Computed values

SevenNet-0 (machine-learned potential) gives a neutral Sr vacancy in strontium palladium fluoride SrPdF6 (space group R-3) (32-atom cell, from the pure elements) a defect formation energy of 11.41 eV. DFT-HSE06 predicts that a substitutional Bi impurity at the Sn site (next to 4 S and 2 Te) in a sheet of Sn2S3Te (1 in 12) (remark: doubtful) has a net spin moment of the cell of 1 μB. PBEsol+SOC gives a substitutional Co impurity at the Ir site in Ir-Al compound IrAl3 (space group P6_3/mmc) (25% Co) a density of states within about 0.4 eV of the Fermi level of 0.249 states/eV per atom. DFT-HSE06 gives an isolated sheet of Hf4ZrS8Te2 a theoretical widest gap near the Fermi level of 0.687 eV and a theoretical gap between filled and empty levels of 0.687 eV. DFT-PBEsol predicts that a (101)-oriented surface of cesium cobalt sulfide CsCo2S2 (space group I4/mmm) (7.1 Å film) has a net moment of 0.00 μB per atom. DFT (LDA) gives Cu4ZnCdGe2S2Se6 (space group Cm) a volume of 21.1 Å³ per atom. DFT-HSE06 predicts that a substitutional Al impurity at the Si site in Ge5Si (space group P31m) (1 in 6) has a theoretical widest gap near the Fermi level of 0.462 eV and a theoretical gap between filled and empty levels of 0.000 eV. DFT-PBEsol gives a substitutional Ag impurity at the Pd site (site 1 of 5) in Nb-Mn-Pd compound NbMnPd14 (space group P4/mmm) (1 in 28) a lattice constant a of 5.501 Å, a lattice constant c of 7.751 Å, a mean distance from the doped site to its 12 nearest neighbours of 2.783 Å and a change in volume per atom of 0.376 %. optPBE-vdW predicts that Mo4BSi (101) (space group P4/mcc) (7.4 Å film) (remark: doubtful: it includes the strain energy of another functional's geometry) has a surface energy of 2.58 J/m². DFT-PBEsol predicts that MgAlSbTe (space group Cm) has a lattice constant a of 7.654 Å, a lattice constant b of 4.419 Å, a lattice constant c of 7.821 Å, a density of 3.993 g/cm³, a mean distance to the nearest neighbour of 2.701 Å and a mean distance from Mg to its 4 nearest neighbours of 2.779 Å. r2SCAN+rVV10 gives the Mn-Au-Pd compound Mn2Au4Pd3 (space group C2/m) (remark: not the ground state) an energy of formation of -0.33 eV per atom. PET-MAD-S 1.6 (machine-learned potential) predicts that the Sc-Pd-Zn compound Sc3Pd2Zn (space group P4/mmm) has a volume of 18.1 Å³ per atom. optB88-vdW predicts that Cd5S3Se2 (010) (space group Cm) (8.4 Å film) (remark: doubtful: it includes the strain energy of another functional's geometry) has a surface energy of 0.52 J/m². mBEEF predicts that a neutral F interstitial in double perovskite Ca2FeOsO6 (space group P21/c) (40-atom cell, from the pure elements) (remark: doubtful: it includes the strain energy of another functional's geometry) has a defect formation energy of 0.09 eV. DFT-PBEsol gives a substitutional P impurity at the N site (site 6 of 6) in yttrium tantalum nitride YTa3N6 (space group P2_1/m) (1 in 24) a substitution energy of 3.55 eV. DFT-PBEsol predicts that a (001)-oriented surface of ruthenium copper oxide RuCuO4 (space group P2_1/c) (10.3 Å film) has a surface energy of 0.90 J/m². DFT-HSE06 gives In2AuCoSb2 (space group R-3m) a theoretical band gap of 0.00 eV. DFT-PBEsol gives a neutral O vacancy (site 3 of 3) in BaSrGeO4 (space group P21/m) (28-atom cell, from the pure elements) a defect formation energy of 3.98 eV. DFT-r2SCAN predicts that O substituting for N (site 3 of 6) in Ta3Nb4CN6 (space group I4mm) (3.33% O) has a lattice constant a of 3.101 Å, a lattice constant c of 31.47 Å, a mean distance from the doped site to its 6 nearest neighbours of 2.356 Å and a change in volume per atom of 0.118 %. MACE-MPA-0 (machine-learned potential) gives the yttrium scandium niobium oxide YScNb2O8 (space group P2) a volume of 12.7 Å³ per atom. DFT-r2SCAN predicts that a substitutional Rb impurity at the K site (site 1 of 2) in K2TlAsCl6 (space group R3) (1 in 6) has a substitution energy of -0.08 eV. MS-B86bl gives Ta substituting for Ti in Ti2RuAu (space group P4/mmm) (1 in 16) (remark: doubtful: it includes the strain energy of another functional's geometry) a substitution energy of 0.67 eV. DFT-HSE06 predicts that GaAl3P2Sb2 (space group Cm) has a theoretical band gap of 1.06 eV. r2SCAN+rVV10 predicts that a substitutional As impurity at the Se site (site 3 of 3) in Cs2La2SSe3 (space group P3m1) (1 in 12) has a theoretical widest gap near the Fermi level of 1.766 eV and a theoretical gap between filled and empty levels of 0.000 eV.